At the r²SCAN level, Bi-substituted InSb (F-43m, 3.12% Bi occupancy on the Sb site, 4.5×10²⁰ cm⁻³) (ordered neutral dopants, lattice constants fixed at pristine r2SCAN+rVV10 values) (remark: not checked against measurements) shows an average relative change in lattice parameter for an unconstrained cell of 0.095 %, a linear lattice strain per unit dopant concentration of 2.10 Å3 and a calculated band gap change due to dopant-induced lattice strain alone of -0.017 eV.
At the r²SCAN level, anatase TiO2 (I41/amd) with Sn on 3.12% of the Ti sites (9.1×10²⁰ cm⁻³) (periodic array of neutral dopants, at the undoped r2SCAN lattice) (remark: not checked against measurements) shows an average relative change in lattice parameter for an unconstrained cell of 0.227 %, a lattice strain parallel to c on releasing the cell constraint of 0.446 %, an in-plane lattice strain (⊥ c) on relaxing the cell of 0.117 %, a linear lattice strain per unit dopant concentration of 2.48 Å3 and a calculated band gap change due to dopant-induced lattice strain alone of 0.005 eV.
At the r²SCAN level, 4H-SiC (P63mc) with O on 1.56% of the Si sites (7.6×10²⁰ cm⁻³) (periodic array of neutral dopants, site beside 4 C (hexagonal), at the undoped r2SCAN lattice, site symmetry m) (remark: not checked against measurements; another form is close in energy, and other methods may prefer it) shows an average relative change in lattice parameter for an unconstrained cell of 0.033 %, a lattice strain parallel to c on releasing the cell constraint of -0.132 %, an in-plane lattice strain (⊥ c) on relaxing the cell of 0.116 %, a linear lattice strain per unit dopant concentration of 0.44 Å3 and a calculated band gap change due to dopant-induced lattice strain alone of 0.013 eV.
At the r²SCAN level, W-substituted rutile GeO<sub>2</sub> (P42/mnm) ([W] = 2.2×10²¹ cm⁻³, 6.25% of Ge sites) (periodic array of neutral dopants, at the undoped r2SCAN lattice, site symmetry mmm) (remark: not checked against measurements; another form is close in energy, and other methods may prefer it) shows an average relative change in lattice parameter for an unconstrained cell of 0.595 %, a lattice strain parallel to c on releasing the cell constraint of 0.930 %, an in-plane lattice strain (⊥ c) on relaxing the cell of 0.427 %, a linear lattice strain per unit dopant concentration of 2.66 Å3 and a calculated band gap change due to dopant-induced lattice strain alone of -0.270 eV.
At the r²SCAN level, Si-substituted InSb (F-43m, 3.12% Si occupancy on the In site, 4.5×10²⁰ cm⁻³) (ordered neutral dopants, lattice constants fixed at pristine r2SCAN+rVV10 values) (remark: not checked against measurements; rough, as the carriers share unlike valleys) shows an average relative change in lattice parameter for an unconstrained cell of -0.102 %, a linear lattice strain per unit dopant concentration of -2.27 Å3 and a calculated band gap change due to dopant-induced lattice strain alone of 0.019 eV.
At the r2SCAN+rVV10 level, HfS<sub>2</sub>, P-3m1 phase, with 1.04% of S replaced by N (3.1 × 10^20 cm^-3) (layered bulk crystal, periodically repeated neutral dopants, lattice parameters fixed at the undoped r2SCAN+rVV10 values) (remark: not checked against measurements) shows an average relative change in lattice parameter for an unconstrained cell of -0.208 %, a lattice strain parallel to c on releasing the cell constraint of -0.478 %, an in-plane lattice strain (⊥ c) on relaxing the cell of -0.072 %, a linear lattice strain per unit dopant concentration of -6.69 Å3 and a calculated band gap change due to dopant-induced lattice strain alone of -0.027 eV.
At the r²SCAN level, Ge-substituted BP (F-43m, 1.56% Ge occupancy on the B site, 6.7×10²⁰ cm⁻³) (periodic arrangement of neutral dopant atoms, cell size and shape as in the undoped r2SCAN bulk) (remark: not checked against measurements) shows an average relative change in lattice parameter for an unconstrained cell of 0.301 %, a linear lattice strain per unit dopant concentration of 4.50 Å3 and a calculated band gap change due to dopant-induced lattice strain alone of 0.012 eV.
At the r²SCAN level, BP (F-43m) with a substitutional cadmium concentration of 1.3×10²¹ cm⁻³ (3.12% of the boron sublattice) (periodic arrangement of neutral dopant atoms, cell size and shape as in the undoped r2SCAN bulk) (remark: not checked against measurements) shows an average relative change in lattice parameter for an unconstrained cell of 0.922 %, a linear lattice strain per unit dopant concentration of 6.88 Å3 and a calculated band gap change due to dopant-induced lattice strain alone of 0.038 eV.
According to r²SCAN, substitutionally S-doped InAlP<sub>2</sub> (P-4m2, 6.25% of P sites, 1.4×10²¹ cm⁻³) (periodically doped ordered alloy, neutral impurities, r2SCAN cell parameters from before doping) (remark: not checked against measurements; rough, as the carriers share unlike valleys) has an average relative change in lattice parameter for an unconstrained cell of -0.006 %, a lattice strain parallel to c on releasing the cell constraint of 0.569 %, an in-plane lattice strain (⊥ c) on relaxing the cell of -0.293 %, a linear lattice strain per unit dopant concentration of -0.04 Å3 and a calculated band gap change due to dopant-induced lattice strain alone of -0.030 eV.